First-principles data

Formula & Symmetry & System & Method & Remark & Result \\
\hline
BaPd(SO4)2 & C2/m & mobile electrons & HSE06 + spin-orbit coupling & - & thermoelectric power at 600 K and a carrier density of 1e+18 cm⁻³ -763 μV/K; thermoelectric power at 600 K and a carrier density of 1e+19 cm⁻³ -564 μV/K; thermoelectric power at 600 K and a carrier density of 1e+20 cm⁻³ -365 μV/K; thermoelectric power at 600 K and a carrier density of 1e+21 cm⁻³ -158 μV/K \\
Pb3Mg3(TeO6)(PO4)2 & P321 & hole carriers & r2SCAN + spin-orbit coupling & - & thermoelectric power at 600 K and a carrier density of 1e+18 cm⁻³ 731 μV/K; thermoelectric power at 600 K and a carrier density of 1e+19 cm⁻³ 533 μV/K; thermoelectric power at 600 K and a carrier density of 1e+20 cm⁻³ 336 μV/K; thermoelectric power at 600 K and a carrier density of 1e+21 cm⁻³ 146 μV/K \\
BiIn2Te4 & P4/nnc & mobile electrons & HSE06 + spin-orbit coupling & - & thermoelectric power at 600 K and a carrier density of 1e+18 cm⁻³ -700 μV/K; thermoelectric power at 600 K and a carrier density of 1e+19 cm⁻³ -502 μV/K; thermoelectric power at 600 K and a carrier density of 1e+20 cm⁻³ -303 μV/K; thermoelectric power at 600 K and a carrier density of 1e+21 cm⁻³ -102 μV/K \\
CuIn2PSe2 & I-4m2 & electrons & r2SCAN + spin-orbit coupling & The undoped crystal's own electrons and holes change the coefficient by 10 μV/K or more up to 10¹⁸ per cm³ at 600 K and up to 10¹⁹ at 900 K, and the second set's often at heavier doping and lower temperature too. Those values hang on the gap, and on giving electrons and holes the same relaxation time. r2SCAN usually makes a gap too narrow. HSE06 gives these bands a gap of 0.77 eV & thermoelectric power at 600 K and a carrier density of 1e+18 cm⁻³ -110 μV/K; thermoelectric power at 600 K and a carrier density of 1e+19 cm⁻³ -94 μV/K \\
Na2YbCdSb2 & Pmc21 & hole carriers & r2SCAN + spin-orbit coupling & The undoped crystal's own electrons and holes change the coefficient by 10 μV/K or more up to 10²¹ per cm³ at 300 K, up to 10²¹ at 600 K and up to 10²¹ at 900 K, and the second set's often at heavier doping and lower temperature too. Those values, of which some even have their sign reversed, hang on the overlap, and on giving electrons and holes the same relaxation time. r2SCAN can close a real gap. HSE06 gives these bands a gap of 0.68 eV; The holes are so heavy that they may hop rather than move in bands, which the calculation assumes & thermoelectric power at 600 K and a carrier density of 1e+18 cm⁻³ -116 μV/K; thermoelectric power at 600 K and a carrier density of 1e+19 cm⁻³ -116 μV/K; thermoelectric power at 600 K and a carrier density of 1e+20 cm⁻³ -119 μV/K; thermoelectric power at 600 K and a carrier density of 1e+21 cm⁻³ -140 μV/K \\
BaZnOTe & P63mc & electrons & r2SCAN + spin-orbit coupling & - & thermoelectric power at 600 K and a carrier density of 1e+18 cm⁻³ -480 μV/K; thermoelectric power at 600 K and a carrier density of 1e+19 cm⁻³ -292 μV/K; thermoelectric power at 600 K and a carrier density of 1e+20 cm⁻³ -142 μV/K; thermoelectric power at 600 K and a carrier density of 1e+21 cm⁻³ -75 μV/K \\
Bi4GeSe7 & P-3m1 & mobile electrons & r2SCAN + spin-orbit coupling & The undoped crystal's own electrons and holes change the coefficient by 10 μV/K or more up to 10¹⁸ per cm³ at 300 K, up to 10¹⁹ at 600 K and up to 10¹⁹ at 900 K, and the second set's often at heavier doping and lower temperature too. Those values hang on the gap, and on giving electrons and holes the same relaxation time. r2SCAN usually makes a gap too narrow. HSE06 gives these bands a gap of 0.23 eV & thermoelectric power at 600 K and a carrier density of 1e+18 cm⁻³ -81 μV/K; thermoelectric power at 600 K and a carrier density of 1e+19 cm⁻³ -163 μV/K; thermoelectric power at 600 K and a carrier density of 1e+20 cm⁻³ -83 μV/K \\
K2AgP & Cmcm & hole carriers & r2SCAN + spin-orbit coupling & The undoped crystal's own electrons and holes change the coefficient by 10 μV/K or more up to 10¹⁸ per cm³ at 900 K, and the second set's often at heavier doping and lower temperature too. Those values hang on the gap, and on giving electrons and holes the same relaxation time. r2SCAN usually makes a gap too narrow. HSE06 gives these bands a gap of 1.83 eV & thermoelectric power at 600 K and a carrier density of 1e+18 cm⁻³ 777 μV/K; thermoelectric power at 600 K and a carrier density of 1e+19 cm⁻³ 579 μV/K; thermoelectric power at 600 K and a carrier density of 1e+20 cm⁻³ 382 μV/K; thermoelectric power at 600 K and a carrier density of 1e+21 cm⁻³ 191 μV/K \\